formula	symmetry	case	theory	frequency below which phonons contribute 50% of κ_L in 100 nm grains [cm-1]	frequency below which phonons contribute 90% of κ_L in 100 nm grains [cm-1]
SrMoO4	Cmcm	at 300 K	r2SCAN	61	140